Calculated properties

Crystal & Space group & System & Functional & Remark & Result & experiment \\
\hline
RbNaH2O2 & Pm & N substituting for O (5-fold site), under +1% of biaxial strain in the (001) plane (on the ordered crystal's own axes), 1 in 12 & HSE06 & - & theoretical HOMO-LUMO gap 2.912 eV; net magnetic moment of the simulation cell (spin only) 1 μB; maximum atom-resolved spin moment 0.234 μB & - \\
NaAuPb & Fmmm & (110) surface, 9.8 Å film & r2SCAN+rVV10+SOC & - & E$_{vac}$ − E$_{F}$ 3.40 eV & - \\
ordered Zn$_{0.25}$Cd$_{0.75}$O & P$\bar{4}$3m & point defect In$_{\mathrm{Zn}}$, 1 in 4 & MACE-MPA-0 (machine-learned potential) & - & substitutional energy -0.48 eV & - \\
MnS & R$\bar{3}$m & point defect Cu$_{\mathrm{Mn}}$, 1 in 14 & LDA & doubtful: it includes the strain energy of another functional's geometry & substitutional energy 0.35 eV & - \\
(0001)-oriented β-MoSi$_{2}$ surface & - & 6.6 Å film & r²SCAN & doubtful: it includes the strain energy of another functional's geometry & E$_{surf}$ 2.15 J/m2 & - \\
Al4AsSb3 & Cm & - & PBEsol & - & softest optical mode frequency at q = 0 (negative if unstable) 48.98 cm-1 & - \\
NbSnS$_{4}$ & P$\bar{3}$m1 & point defect Ga$_{\mathrm{Sn}}$, 1 in 4 & PBE+D3(BJ) & - & substitutional energy 0.09 eV & - \\
WSSe & P$\bar{3}$m1 & two-dimensional (2D) nanosheet, 4 layers & PBE+D3(BJ) & - & electron affinity χ 4.31 eV & - \\
(110)-oriented zincblende Si$_{0.5}$Ge$_{0.5}$ surface & F$\bar{4}$3m & 7.8 Å film, hydrogen-capped & r²SCAN & - & slab thickness between the outermost non-H nuclei 5.828 Å; closest contact distance among atoms other than hydrogen 2.383 Å & - \\
(11$\bar{2}$0)-oriented GaAlNAs surface & P3m1 & 3.6 Å film & LDA+SOC & - & ionisation energy 5.69 eV & - \\
(110)-oriented NaCl-type BaTe surface & - & 12.3 Å film & PBE+rVV10L & - & theoretical band gap 1.18 eV & - \\
TiIn & Imma & - & SevenNet-0 (machine-learned potential) & - & volume 19.7 A^3/atom & - \\
NbWSe$_{2}$Te$_{2}$ & P$\bar{6}$m2 & point defect Sb$_{\mathrm{Te}}$, 25% Sb & PBE+D3(BJ) & - & N(E) within ~0.4 eV of E$_{F}$ 0.400 states/eV per atom & - \\
TaWMo$_{2}$ & Cmm2 & point defect Ti$_{\mathrm{Ta}}$, 11.1% Ti & PBE & - & N(E) within ~0.4 eV of E$_{F}$ 0.545 states/eV per atom & - \\
zinc-blende CdTe & F-43m & (110) surface, 4.5 Å film & LDA & - & electron affinity χ 3.60 eV & CdTe (cubic, F-43m): electron affinity = 4.28 eV \\
(110)-oriented TiMoN surface & I4$_{1}$md & 7.4 Å film & PBEsol & - & E$_{surf}$ 2.99 J/m2 & - \\